Computed values

compound & symmetry & system & method & result \\
\hline
ZnBiO3 & R3, No. 146 & - & DD-r2SCANH with spin-orbit coupling & excess of the smallest direct bandgap over the fundamental bandgap at the DD-r2SCANH level 0.75 eV \\
chalcopyrite-type ZnGeP2 & - & - & HSE06+D3 & magnetization M 0.00 μ_B/atom \\
C16 NiZr2(101) & I4/mcm, No. 140 & no spin & r2SCAN meta-GGA & work function 3.52 eV \\
LaNi2Al3 & P6/mmm & (11-21) surface, no spin & r2SCAN meta-GGA & surface energy 1.47 J m⁻² \\
SnCs2Te3 & P-1, No. 2 & - & r2SCAN meta-GGA & cell volume per atom 49.4 Å³ per atom \\
TiLiIO6 & R-3, No. 148 & - & r2SCAN+rVV10 & magnetization M 0.00 μ_B/atom \\
CuGeAsSe & R3m, No. 160 & - & r2SCAN meta-GGA & bulk modulus K 70 GPa \\
Al2Cu2Se3S & C2, No. 5 & - & HSE06 hybrid DFT & cell volume per atom 21.1 Å³ per atom \\
Cu2PoO4 & I4_1/a, No. 88 & - & r2SCAN+U+rVV10 & calculated E_g 1.59 eV \\
GeOsS & Pmn2_1, No. 31 & - & r2SCAN meta-GGA & high-frequency dielectric constant ε_∞ (r2SCAN) 16.20 \\
Al2ReWB2 & Amm2, No. 38 & - & r2SCAN meta-GGA & shear modulus G 140 GPa; Young's modulus of elasticity 354 GPa \\
Co6GeSi & P4/mmm & - & r2SCAN meta-GGA & mass density 8.58 g/cm^3; formation energy ΔE_cp relative to the most competing phases 15 meV per atom; cohesive energy (E_coh) 4.74 eV atom⁻¹; density of states at the Fermi level 0.46 per eV per atom \\